Calculated properties

PBEsol run on Mn₇Ni₉ [I4/mmm, tetragonal] finished: mean spin polarisation of a current that phonons alone scatter = 4 %, largest spin polarisation along any direction of a current that phonons alone scatter = 16 %, size of the mean spin polarisation of a current that phonons alone scatter = 4 %, phonon-limited resistivity at 300 K along the best direction = 17.67 μΩ cm
PBEsol run on Mn₃Co₈Si₅ [Pm-3m, cubic] finished: mean spin polarisation of a current that phonons alone scatter = 100 %, largest spin polarisation along any direction of a current that phonons alone scatter = 100 %, size of the mean spin polarisation of a current that phonons alone scatter = 100 %, phonon-limited resistivity at 300 K along the best direction = 16.73 μΩ cm
PBEsol run on Fe6Ga2Al [C2/m] finished: mean spin polarisation of a current that phonons alone scatter = 77 %, largest spin polarisation along any direction of a current that phonons alone scatter = 87 %, size of the mean spin polarisation of a current that phonons alone scatter = 77 %, phonon-limited resistivity at 300 K along the best direction = 10.88 μΩ cm
PBEsol run on Mn₇Pd₉ [I4/mmm, tetragonal] finished: mean spin polarisation of a current that phonons alone scatter = -46 %, largest spin polarisation along any direction of a current that phonons alone scatter = 48 %, size of the mean spin polarisation of a current that phonons alone scatter = 46 %, phonon-limited resistivity at 300 K along the best direction = 12.57 μΩ cm
PBEsol run on TiFe₁₄Al [Cmmm, orthorhombic] finished: mean spin polarisation of a current that phonons alone scatter = 35 %, largest spin polarisation along any direction of a current that phonons alone scatter = 48 %, size of the mean spin polarisation of a current that phonons alone scatter = 35 %, phonon-limited resistivity at 300 K along the best direction = 26.29 μΩ cm
PBEsol run on Mn₇Pt₉ [I4/mmm, tetragonal] finished: mean spin polarisation of a current that phonons alone scatter = 41 %, largest spin polarisation along any direction of a current that phonons alone scatter = 45 %, size of the mean spin polarisation of a current that phonons alone scatter = 41 %, phonon-limited resistivity at 300 K along the best direction = 17.74 μΩ cm
PBEsol run on L12 MnPt₃ [Pm-3m, cubic] finished: mean spin polarisation of a current that phonons alone scatter = 50 %, largest spin polarisation along any direction of a current that phonons alone scatter = 50 %, size of the mean spin polarisation of a current that phonons alone scatter = 50 %, phonon-limited resistivity at 300 K along the best direction = 7.65 μΩ cm
PBEsol run on YFe₈Al₄ [I4/mmm, tetragonal] finished: mean spin polarisation of a current that phonons alone scatter = 36 %, largest spin polarisation along any direction of a current that phonons alone scatter = 49 %, size of the mean spin polarisation of a current that phonons alone scatter = 36 %, phonon-limited resistivity at 300 K along the best direction = 60.33 μΩ cm